Calculated properties

| Crystal | Case | Functional | Remark | Transition-state level, with the zero of energy at the separated reactants [eV] | E$_a$ from the adsorbed state [eV] |
|---|---|---|---|---|---|
| bare W(110) | reaction [C4H9S]* + Hf(NMe2)4 → NMe2* + [C4H9S]Hf(NMe2)3 (Hf(NMe2)4 = tetrakis(dimethylamido)hafnium) at a full inhibitor layer of butanethiol (bound by BuSH → C4H9S* + ½ H2; 6.1 per nm²), 1.48 nm² cell | optB88-vdW//r²SCAN+rVV10 | not checked against measurements; an inhibitor lifts off the surface, over an unknown barrier; from a constrained structure, not a true saddle | 7.48 | 8.15 |